{"formula": "one Pd atom on suspended graphene with a C mono-vacancy under 2% tensile biaxial strain", "xc": "rev-vdW-DF2 on r2SCAN+rVV10 geometries", "remark": "the same calculation in r2SCAN+rVV10 missed its lab check", "binding strength at the deepest site, measured from the isolated atom (positive if bound) [eV]": 5.98, "energy of the transition state for crossing the sheet, with the free atom as zero [eV]": -3.29, "ΔE at the most stable site, relative to an adatom on the defect-free sheet [eV]": -4.56, "energy of the penetration transition state referenced to the adatom on the pristine sheet [eV]": -1.88}
{"formula": "Zr single atom + V_S(top) + V_S(bottom), same column, in free-standing 1H-TaS2 monolayer", "xc": "RPBE on rev-vdW-DF2 geometries", "remark": "the same calculation in r2SCAN+rVV10 missed its lab check", "binding strength at the deepest site, measured from the isolated atom (positive if bound) [eV]": 6.42, "energy of the transition state for crossing the sheet, with the free atom as zero [eV]": -3.75, "ΔE at the most stable site, relative to an adatom on the defect-free sheet [eV]": 0.13, "energy of the penetration transition state referenced to the adatom on the pristine sheet [eV]": 2.80}
{"formula": "Cu", "sg": "Fm-3m", "case": "interstitial C paired with Ag substituting for Cu, 108-site cell, d_pair = 3.06 Å, 3 host neighbors in common, CN(C–Cu) = 6", "xc": "r²SCAN", "remark": "not checked against measurements", "binding energy E_b (positive values indicate an attractive interaction) [eV]": 0.090}
{"formula": "Ir", "sg": "Fm-3m", "case": "C-O pair (interstitial C and O off-centre on a vacant Ir site), 108-site supercell, 1.30 Å apart, sharing no host neighbours, C beside 4 Ir, O beside 8 Ir", "xc": "PBEsol on rescaled r2SCAN geometries", "remark": "not checked against measurements; may include binding to the vacancy beside O; the interaction reaches far, so further shells and periodic images may matter", "binding energy E_b (positive values indicate an attractive interaction) [eV]": 1.383}
{"formula": "isolated Bi atom on a suspended pristine 1H-NbS2 monolayer", "xc": "RPBE on rev-vdW-DF2 geometries", "remark": "the same calculation in r2SCAN+rVV10 missed its lab check", "binding strength at the deepest site, measured from the isolated atom (positive if bound) [eV]": 1.91, "energy of the transition state for crossing the sheet, with the free atom as zero [eV]": 3.23}
{"formula": "one W atom on a free-standing trigonal-prismatic (1H) MoS2 monolayer missing two adjacent S atoms from its upper face", "xc": "HSE06+rVV10 on r2SCAN+rVV10 geometries", "remark": "the same calculation in r2SCAN+rVV10 missed its lab check; a lower state that displaces an atom of the sheet isn't counted", "binding strength at the deepest site, measured from the isolated atom (positive if bound) [eV]": 5.81, "ΔE at the most stable site, relative to an adatom on the defect-free sheet [eV]": -3.97}
{"formula": "one Cr atom on suspended single-layer 1H-WS2 with a vacancy cluster of one W plus three nearest-neighbour S atoms, cut from the top face", "xc": "HSE06+rVV10 on r2SCAN+rVV10 geometries", "remark": "the same calculation in r2SCAN+rVV10 missed its lab check", "binding strength at the deepest site, measured from the isolated atom (positive if bound) [eV]": 4.12, "energy of the transition state for crossing the sheet, with the free atom as zero [eV]": -3.99, "ΔE at the most stable site, relative to an adatom on the defect-free sheet [eV]": -3.29, "energy of the penetration transition state referenced to the adatom on the pristine sheet [eV]": -3.16}
{"formula": "one Pt atom on free-standing graphene with a divacancy whose 4 rim atoms each carry one H", "xc": "rev-vdW-DF2 on r2SCAN+rVV10 geometries", "remark": "the same calculation in r2SCAN+rVV10 missed its lab check; a lower state that displaces an atom of the sheet isn't counted", "binding strength at the deepest site, measured from the isolated atom (positive if bound) [eV]": 2.79, "ΔE at the most stable site, relative to an adatom on the defect-free sheet [eV]": -0.93}
{"formula": "Pt adatom on a free-standing 1T-PtSe2 monolayer containing a single top-layer Se vacancy", "xc": "rev-vdW-DF2 on r2SCAN+rVV10 geometries", "remark": "the same calculation in r2SCAN+rVV10 missed its lab check", "binding strength at the deepest site, measured from the isolated atom (positive if bound) [eV]": 5.79, "energy of the transition state for crossing the sheet, with the free atom as zero [eV]": -2.95, "ΔE at the most stable site, relative to an adatom on the defect-free sheet [eV]": -2.28, "energy of the penetration transition state referenced to the adatom on the pristine sheet [eV]": 0.56}
{"formula": "single Al atom on suspended monolayer h-BN with a B monovacancy, 6% biaxial tension applied", "xc": "r2SCAN+rVV10", "remark": "this method missed its lab check", "binding strength at the deepest site, measured from the isolated atom (positive if bound) [eV]": 12.11, "energy change on moving one Al atom from the bulk to its most stable site [eV]": -8.38, "ΔE at the most stable site, relative to an adatom on the defect-free sheet [eV]": -11.60}
{"formula": "isolated V atom on a suspended pristine 1H-WS2 monolayer", "xc": "rev-vdW-DF2 on r2SCAN+rVV10 geometries", "remark": "the same calculation in r2SCAN+rVV10 missed its lab check; a lower state that displaces an atom of the sheet isn't counted", "binding strength at the deepest site, measured from the isolated atom (positive if bound) [eV]": 2.20}
{"formula": "one Ni atom on suspended graphene with a C mono-vacancy under 2% tensile biaxial strain", "xc": "r2SCAN+rVV10", "remark": "this method missed its lab check", "binding strength at the deepest site, measured from the isolated atom (positive if bound) [eV]": 7.06, "energy of the transition state for crossing the sheet, with the free atom as zero [eV]": -5.51, "energy change on moving one Ni atom from the bulk to its most stable site [eV]": -2.21, "saddle-point energy for Ni permeation through the sheet, relative to bulk Ni [eV]": -0.66, "ΔE at the most stable site, relative to an adatom on the defect-free sheet [eV]": -5.63, "energy of the penetration transition state referenced to the adatom on the pristine sheet [eV]": -4.08}
{"formula": "isolated Ni atom on defective free-standing ML 1H-NbS2 (one V_S, upper S sublayer)", "xc": "r2SCAN+rVV10 on rev-vdW-DF2 geometries", "remark": "this method missed its lab check; noisy, as this method makes the sheet falsely magnetic", "binding strength at the deepest site, measured from the isolated atom (positive if bound) [eV]": 4.48, "energy of the transition state for crossing the sheet, with the free atom as zero [eV]": -2.32, "ΔE at the most stable site, relative to an adatom on the defect-free sheet [eV]": -0.32, "energy of the penetration transition state referenced to the adatom on the pristine sheet [eV]": 1.85}
{"formula": "one Ta atom on free-standing pristine monolayer GaS", "xc": "RPBE on r2SCAN+rVV10 geometries", "remark": "the same calculation in r2SCAN+rVV10 missed its lab check; a lower state that displaces an atom of the sheet isn't counted", "binding strength at the deepest site, measured from the isolated atom (positive if bound) [eV]": 3.51}
{"formula": "Pt single atom + V_Te(top) + V_Te(bottom), same column, in free-standing 1H-MoTe2 monolayer", "xc": "HSE06+rVV10 on r2SCAN+rVV10 geometries", "remark": "the same calculation in r2SCAN+rVV10 missed its lab check", "binding strength at the deepest site, measured from the isolated atom (positive if bound) [eV]": 5.93, "energy of the transition state for crossing the sheet, with the free atom as zero [eV]": -5.02, "ΔE at the most stable site, relative to an adatom on the defect-free sheet [eV]": -2.42, "energy of the penetration transition state referenced to the adatom on the pristine sheet [eV]": -1.51}
{"formula": "one Ta atom on a free-standing trigonal-prismatic (1H) MoS2 monolayer missing two adjacent S atoms from its upper face", "xc": "r2SCAN+rVV10", "remark": "this method missed its lab check; a lower state that displaces an atom of the sheet isn't counted", "binding strength at the deepest site, measured from the isolated atom (positive if bound) [eV]": 7.14, "energy change on moving one Ta atom from the bulk to its most stable site [eV]": 1.17, "ΔE at the most stable site, relative to an adatom on the defect-free sheet [eV]": -4.02}